Within r²SCAN with half a core hole, an O atom (neighbours Zn at 1.96 Å (which has 4 O), Zn at 2.09 Å (5 O), In at 2.16 Å (6 O), In at 2.18 Å (6 O)) in amorphous oxide with a metal composition of In:Ga:Zn = 5:1:3 (defect-free, melt-quenched sample 1, broadened by 1 eV, energy scale aligned to the experimental peak of ZnO) (remark: not checked against measurements; a learned potential made the glass) is found to have a σ$_{peak}$ (O K-edge absorption, 1st of 2 peaks) of 1.08 Mb and a X-ray absorption cross-section σ at the 2nd of 2 O K-edge peaks of 1.14 Mb.
Within r²SCAN molecular dynamics, the recoil ejection of Si from the surface of clean Si$_{0.5}$Ge$_{0.5}$(100) with the p(2×2) buckled-dimer reconstruction (kick along the outward normal to the Si atom, which has 2 Si-Ge and 1 Si-Si bonds to the surface and lies 0.90 Å below the highest atom, 1.22 nm² cell at 0 K, one trajectory after a recoil of 6.718 eV) is found to have a site-projected magnetic moment of the Si (atomic spheres) at 8.03 fs of 0.00 Bohr magnetons, a site-projected magnetic moment of the Si (atomic spheres) at 16.8 fs of 0.23 Bohr magnetons, a site-projected magnetic moment of the Si (atomic spheres) at 24.73 fs of 0.03 Bohr magnetons, a site-projected magnetic moment of the Si (atomic spheres) at 35.13 fs of 0.04 Bohr magnetons, a site-projected magnetic moment of the Si (atomic spheres) at 47.83 fs of 0.02 Bohr magnetons and a site-projected magnetic moment of the Si (atomic spheres) at 65.32 fs of 0.46 Bohr magnetons.
the reaction MoO2Cl2(g) + 3/2 N2H4(g) → Mo(s) + 3/2 N2(g) + 2 HCl(g) + 2 H2O(g) was studied in RPBE//rev-vdW-DF2 (remark: this method missed its lab check, putting depositions too far uphill), where its E$_{elec}$(products) − E$_{elec}$(reactants) equals 0.14 eV, its ΔG$_{rxn}$ (200 °C, each gas at 1 bar) equals -2.15 eV, its ΔG$_{rxn}$ (300 °C, each gas at 1 bar) equals -2.55 eV and its ΔG$_{rxn}$ (400 °C, each gas at 1 bar) equals -2.96 eV.
The etch step (*O)3SiCl + HF(g) → (*O)2SiClF + *OH (HF breaking the Si-O back bond) on amorphous SiO$_2$ surface bearing 4.1 OH per square nanometer (reacting Si initially has nearest neighbors O at 1.61, 1.63 and 1.64 Å and Cl at 2.01 Å and loses its bond to the one at 1.64 Å, 1.45 nm² cell) was studied in HSE06-D3(BJ)//r²SCAN+rVV10 (remark: one patch of a glass that a learned potential made; one site of one small amorphous model; the surface is metastable, as it has a lower form), where its calculated thin-slab energy gap before the reaction step, taking surface states into account equals 7.06 eV, its HOMO level of the slab before the etch step (E$_{vac}$ = 0) equals -8.64 eV, its LUMO level of the slab before the etch step (E$_{vac}$ = 0) equals -1.58 eV, its calculated thin-slab bandgap (transition state, surface states included) equals 7.22 eV and its calculated gap between the highest occupied and lowest unoccupied levels of the thin slab with adsorbed products, including surface states equals 7.50 eV.
Within HSE06, interstitial W in ScAl7N8 in Cm (an ordered alloy, with the pure elements as reservoirs) (remark: a lower state may be missing; a hybrid suits this metal reservoir poorly; not checked against measurements) is found to have a formation energy (E$_F$ = E$_g$/2) of 8.20 eV, a lowest-formation-energy charge state at midgap of 2 e, a formation energy in the +5 charge state with the Fermi level at the valence band maximum of -1.79 eV, a formation energy in the +4 charge state with the Fermi level at the valence band maximum of -0.93 eV, a formation energy in the +3 charge state with the Fermi level at the valence band maximum of 0.58 eV and a formation energy in the +2 charge state with the Fermi level at the valence band maximum of 2.82 eV.
intermetallic YPb$_3$ in Pm-3m (structure optimized with r2SCAN) was studied in LAK, where its Fermi velocity averaged over the Fermi surface equals 10.1 ×10⁵ m/s.
the SiHN(CH$_3$)$_2$ adsorbate on a Sc/Si-terminated ScSi(010) slab (bulk axes c < a < b) was studied in rev-vdW-DF2 (remark: this method missed its lab check; the program warned about an electronic state), where its reaction energy of formation from gaseous CH$_4$, NH$_3$, SiH$_4$ and H$_2$ equals 0.30 eV.
A Ga atom (bonded to 4 O at 1.82 to 1.86 Å) in InGaZnO$_4$ in a low-density amorphous state at 5.53 g/cm³ (pristine structure from quench run 6) was studied in r²SCAN with semicore states (remark: such values missed their lab check; a learned potential made the glass), where its ⁷¹Ga quadrupolar coupling constant C_Q equals 12.5 MHz.
The reaction H(g) + Cl* → HCl(g) (abstraction by a radical) at a surface Si atom that is rebonded to a step on stepped Si(001)-2x1:Cl surface, SB steps, rebonded edge structure (4.73 nm² surface cell) was studied in rev-vdW-DF2//r²SCAN+rVV10 (remark: r2SCAN+rVV10 missed its lab check on barriers), where its activation energy from the adsorbed state equals 0.13 eV, its E$_{TS}$ relative to separated reactants equals 0.08 eV, its barrier for the back reaction of the adsorbed products equals 0.70 eV and its E$_a$,overall incl. desorption (largest energy increase from any state to a later one) equals 0.14 eV.
the gas-phase dissociative ionization e⁻ + InH3(OMe2) → InH3 + Me2O⁺ + 2 e⁻ was studied in PBE0-D3(BJ)//ωB97X-D3(BJ) (remark: not checked against measurements), where its 0 K thermochemical threshold energy equals 10.11 eV.
Within PBEsol, polar orthorhombic (Pca21) ZrO2 with La on 12.5% of the cation sites and compensating vacancies on 3.12% of the O sites, with the dopants clustered on neighbouring sites (stress-free, Zr28La4O62 cell, single domain, axis 1 the long one and 3 along the polarization as counted from fluorite) (remark: not checked against measurements; the polar phase is strongly distorted) is found to have a d33,f (clamped film, along c) of 3.72 pm/V.
an isolated pair of neutral Zr and Os atoms (lowest electronic state found, relative to the separate atoms) was studied in scalar-relativistic r²SCAN (remark: not checked against measurements; r2SCAN's free Zr atom has a configuration that isn't the lowest in CCSD(T); lacks spin-orbit coupling, which matters here), where its interaction energy ΔE$_{int}$ at 1.8 Å equals -4.038 eV and its interaction energy ΔE$_{int}$ at 2 Å equals -5.622 eV.
NH3 adsorbed on zinc-blende ZnS(110), with one H2S for each top Zn, a third of them split into SH and H (coverage 0.82 per nm², intact) was studied in rev-vdW-DF2//r²SCAN+rVV10 (remark: not checked against measurements; the surface is metastable, as it has a lower form; at best metastable, as a reacted form is lower in r2SCAN+rVV10), where its adsorbate binding energy E$_b$ (more negative = stronger binding) equals -0.45 eV.
Within ωB97M-V//r²SCAN+rVV10, the reaction O-H* + Hf(NO3)4 → O-Hf(NO3)3* + HNO3 on β-Si3N4(0001) with 6.0 OH and 6.0 NH per nm² (1.50 nm² cell) (remark: r2SCAN+rVV10 missed its lab check on barriers; includes a surface proton's move; the slab has a lower form) is found to have an activation barrier from the adsorbed state of 1.14 eV.
Aluminum incorporated on the germanium sublattice in hexagonal GeO$_2$ was studied in HSE06 (remark: not checked against measurements), where its ZPL of the conduction-band-to-defect transition (initial charge state 0) equals 4.29 eV, its lattice relaxation energy for electron capture by the 0 charge state equals 1.25 eV, its average phonon energy ⟨ħω⟩ for electron trapping at a defect of charge 0 equals 71 meV, its lower bound to the Huang-Rhys S factor for electron capture at a centre in charge state 0 equals 17.6, its configuration-coordinate crossing-point barrier for electron capture by the 0 charge state equals 1.85 eV and its PL peak position for radiative electron capture by the 0 charge state equals 3.04 eV.
layered hexagonal (held flat) AlN with La on 16.7% of the cation sites (clamped to the wurtzite phase's (0001) plane at -1% biaxial strain, one quasi-random Al40La8N48 cell) was studied in r²SCAN+rVV10 (remark: not checked against measurements), where its total energy relative to the wurtzite-structure film equals 466.0 meV per formula unit.
Within ωB97X-D3(BJ), gaseous SiCl3(OMe)⁻ (doublet, anion of: trichloro(methoxy)silane) is found to have a shortest Si–Cl bond length (central atom to ligand) of 2.134 Å, a largest Si–Cl separation between centre and ligand of 2.291 Å, an internuclear separation R(Si–O) of 1.659 Å, a Cl-Si-Cl bond angle (min.) of 97 degrees, a ∠(Cl–Si–Cl)_max of 157 degrees and a minimum bond angle θ(Cl–Si–O) of 94 degrees.
Within CCSD(T)//ωB97X-D3(BJ), the gas-phase dissociative ionization e⁻ + BCl2(NMe3) → BCl2⁺ + NMe3 + 2 e⁻ (remark: not checked against measurements) is found to have a 0 K thermochemical threshold energy of 8.86 eV.
Within PBEsol ΔSCF on r²SCAN+rVV10 geometries, a C atom (in C2H6N; bonded to 3 H and N; 1.5 Å above the adsorbate-free surface's top heavy atom) of the adsorbed product of the step SiMe3(NMe2) → SiMe3* + NMe2* on bare monoclinic-phase ZrO$_2$ (-111) substrate (θ = 0.75 nm⁻²) (remark: not checked against measurements; the product may have lower forms) is found to have a ΔBE(C 1s) vs. C bonded to 3 H and 1 N in Me3SiNMe2(g) of -1.19 eV.
MoF6 adsorbed on O-precovered Ru(0001) (θ = 0.25 ML, hcp hollows, 2×2 structure) (1.01 nm² supercell) was studied in r²SCAN+rVV10, where its shortest Mo–Ru distance between the molecule and the surface (Mo in the molecule, Ru in the surface) equals 2.75 Å, its shortest Mo–O distance between the molecule and the surface (Mo in the molecule, O in the surface) equals 2.13 Å, its shortest F–Ru distance between the molecule and the surface (F in the molecule, Ru in the surface) equals 2.10 Å, its maximum Mo-F bond strain in the molecule on adsorption equals 18 % and its q$_{Bader}$ of the adsorbed molecule equals -0.90 e.
Within r²SCAN-D4/SMD//B3LYP-D4, the aqueous oxidation of the Si-Si bond of Si(OH)-Si at a corner of a ten-atom cage cut from silicon and capped with H, as on a (111) face (a cluster model of silicon) by HO2⁻ (stepwise oxidation mechanism, 3 additional explicit waters, etchant concentration 1 mol/L) (remark: this method missed its lab check) is found to have a ΔG(separated reactants → reactant complex) at 25 °C of -18.1 kJ/mol, a G$_{rel}$ of the 1st TS (forming Si–O bond, 25 °C, zero at separated reactants) of 23.1 kJ/mol, a ΔG$_{IM}$ relative to the sum of the isolated reactants (adduct intermediate, T = 25 °C) of -1.6 kJ/mol, a second transition-state free energy at 25 °C for silicon–oxygen bond formation with hydrogen transfer and cleavage of the Si–Si and O–O bonds, referenced to infinitely separated reactants of -11.2 kJ/mol and a relative free energy of the product complex (PC) at 25 °C, with the sum of the isolated reactants set to zero of -505.2 kJ/mol.
the aqueous cleavage of the Si-N bond of Si(OH)3-NH2 (a cluster model of silicon nitride) by water (helped by NH4⁺) (extra explicit waters: 3, etchant: 1 M, mechanism: associative) was studied in ωB97M-V/C-PCM//B3LYP-D4 (remark: this method missed its lab check), where its ΔG(separated reactants → reactant complex) at 25 °C equals 26.9 kJ/mol, its first transition-state free energy with respect to infinitely separated reactants (silicon–oxygen bond formation and hydrogen transfer, 25 °C) equals 41.4 kJ/mol, its relative Gibbs energy of intermediate 1 (adduct, 25 °C, separated reactants = 0) equals 33.8 kJ/mol, its Gibbs energy ΔG at 25 °C of transition state 2 (2 hydrogen transfers) referenced to infinitely separated reactants equals 33.5 kJ/mol, its ΔG of the second intermediate vs. separated reactants (adduct, 25 °C) equals 0.1 kJ/mol and its Gibbs free energy of TS3 (Si-N bond cleavage) relative to the separated reactants at 25 °C equals 6.8 kJ/mol.
Within r²SCAN, cubic rocksalt (B1) AlN with magnesium and zirconium substituting 16.7% and 16.7% of the cations, respectively (0 GPa, Al$_{32}$Mg$_8$Zr$_8$N$_{48}$ quasirandom supercell, single configuration) (remark: not checked against measurements) is found to have a cell length a of 4.214 Å.
Within PBEsol ΔSCF on HSE06 geometries, the mean line of the regular N atoms inside the GaN in a stack of fully strained Al$_{0.5}$Ga$_{0.5}$N on (0001) GaN (remark: one small model of the interface; the alloy is an ordered stand-in) is found to have a N 1s line position on the binding-energy scale (GaN VBM at zero, calibrated to one measured line) of 396.17 eV.